DFT results

Task: estimate the r²SCAN+U+rVV10 shifted to the HSE06 gap result for K6FeBr8 (potassium iron bromide) [I4/mmm].
Answer: RI (long-wavelength limit) 1.63, optical dielectric constant 2.67, real refractive index (589 nm) 1.66, Abbe number (νd) 34, optical absorption edge at 1 μm⁻¹ (direct transitions only) 4.69 eV and theoretical absorption onset relative to the band gap 0.84 eV

Q: What does r²SCAN shifted to the HSE06 gap give for Na6VH8 (sodium vanadium hydride) [Fm-3m]?
A: The RI (long-wavelength limit) is 1.64, the optical dielectric constant is 2.70, the real refractive index (589 nm) is 1.68, the Abbe number (νd) is 23, the optical absorption edge at 1 μm⁻¹ (direct transitions only) is 3.96 eV and the theoretical absorption onset relative to the band gap is 0.67 eV.

Task: estimate the r²SCAN shifted to the HSE06 gap result for NdMoO4Br [P-1].
Answer: RI (long-wavelength limit) 1.99, optical dielectric constant 3.96, real refractive index (589 nm) 2.04, zero-frequency electronic birefringence Δn(0) 0.158, birefringence at 589 nm 0.176 and Abbe number (νd) 25

Task: estimate the r²SCAN+rVV10 shifted to the HSE06 gap result for In2Te3 [I41md].
Answer: RI (long-wavelength limit) 2.64, optical dielectric constant 6.97, real refractive index (589 nm) 3.06, zero-frequency electronic birefringence Δn(0) 0.010, birefringence at 589 nm 0.174 and optical absorption edge at 1 μm⁻¹ (direct transitions only) 2.09 eV

Task: estimate the r²SCAN+rVV10 shifted to the HSE06 gap result for Pt2SnO6 (platinum tin oxide) [C2/m].
Answer: RI (long-wavelength limit) 2.39, optical dielectric constant 5.70, real refractive index (589 nm) 2.49, zero-frequency electronic birefringence Δn(0) 0.496, birefringence at 589 nm 0.555 and Abbe number (νd) 19

Q: What does r²SCAN+rVV10 shifted to the HSE06 gap give for RbLiTcBr6 [P-31c]?
A: The RI (long-wavelength limit) is 1.95, the optical dielectric constant is 3.80, the real refractive index (589 nm) is 2.07, the zero-frequency electronic birefringence Δn(0) is 0.037, the birefringence at 589 nm is 0.068 and the Abbe number (νd) is 8.3.

Task: estimate the r²SCAN+U+rVV10 shifted to the HSE06 gap result for LiBiMnBr6 (lithium bismuth manganese bromide) [P-31c].
Answer: RI (long-wavelength limit) 2.13, optical dielectric constant 4.54, real refractive index (589 nm) 2.22, zero-frequency electronic birefringence Δn(0) 0.049, birefringence at 589 nm 0.058 and Abbe number (νd) 16

Q: What does r²SCAN shifted to the HSE06 gap give for BaCaP4O12 [P21/c]?
A: The RI (long-wavelength limit) is 1.58, the optical dielectric constant is 2.51, the real refractive index (589 nm) is 1.59, the zero-frequency electronic birefringence Δn(0) is 0.008, the birefringence at 589 nm is 0.008 and the Abbe number (νd) is 80.

Task: estimate the r²SCAN+rVV10 shifted to the HSE06 gap result for MgScInCl6 (magnesium scandium indium chloride) [P-31c].
Answer: RI (long-wavelength limit) 1.84, optical dielectric constant 3.39, real refractive index (589 nm) 1.90, zero-frequency electronic birefringence Δn(0) 0.022, birefringence at 589 nm 0.030 and Abbe number (νd) 20

Q: What does r²SCAN shifted to the HSE06 gap give for Sr2Nb2O7 (strontium pyroniobate) [C2/m]?
A: The RI (long-wavelength limit) is 1.82, the optical dielectric constant is 3.30, the real refractive index (589 nm) is 1.85, the zero-frequency electronic birefringence Δn(0) is 0.052, the birefringence at 589 nm is 0.053 and the Abbe number (νd) is 35.
Experimentally, Sr2Nb2O7 (Cmc21) has a refractive index of 2.17 (at 589 nm, greatest principal value).

Q: What does r²SCAN shifted to the HSE06 gap give for Pr3SiN3Se2 [R-3]?
A: The RI (long-wavelength limit) is 2.46, the optical dielectric constant is 6.05, the real refractive index (589 nm) is 2.60, the zero-frequency electronic birefringence Δn(0) is 0.021, the birefringence at 589 nm is 0.033 and the Abbe number (νd) is 13.

Q: What does r²SCAN+rVV10 shifted to the HSE06 gap give for AgSnSbTe3 [P2_1/m]?
A: The RI (long-wavelength limit) is 5.27, the optical dielectric constant is 27.7, the real refractive index (589 nm) is 4.06, the zero-frequency electronic birefringence Δn(0) is 1.259, the birefringence at 589 nm is 1.385 and the optical absorption edge at 1 μm⁻¹ (direct transitions only) is 0.93 eV.

Task: estimate the r²SCAN+rVV10 shifted to the HSE06 gap result for Sr2CdAsP [Cmc2_1].
Answer: RI (long-wavelength limit) 2.90, optical dielectric constant 8.43, real refractive index (589 nm) 3.43, zero-frequency electronic birefringence Δn(0) 0.056, birefringence at 589 nm 0.108 and optical absorption edge at 1 μm⁻¹ (direct transitions only) 1.66 eV

Q: What does r²SCAN+U shifted to the HSE06 gap give for Na2InUCl8 [P2/m]?
A: The RI (long-wavelength limit) is 1.76, the optical dielectric constant is 3.10, the real refractive index (589 nm) is 1.72, the zero-frequency electronic birefringence Δn(0) is 0.085, the birefringence at 589 nm is 0.191 and the optical absorption edge at 1 μm⁻¹ (direct transitions only) is 1.64 eV.

Q: What does r²SCAN+U shifted to the HSE06 gap give for Rb2KVF6 (rubidium potassium vanadium fluoride) [C2/m]?
A: The RI (long-wavelength limit) is 1.45, the optical dielectric constant is 2.10, the real refractive index (589 nm) is 1.46, the zero-frequency electronic birefringence Δn(0) is 0.004, the birefringence at 589 nm is 0.004 and the Abbe number (νd) is 86.

Q: What does r²SCAN+rVV10 shifted to the HSE06 gap give for BaGa2Te4 (barium gallium telluride) [Cccm]?
A: The RI (long-wavelength limit) is 2.75, the optical dielectric constant is 7.59, the real refractive index (589 nm) is 3.17, the zero-frequency electronic birefringence Δn(0) is 0.273, the birefringence at 589 nm is 0.364 and the optical absorption edge at 1 μm⁻¹ (direct transitions only) is 2.40 eV.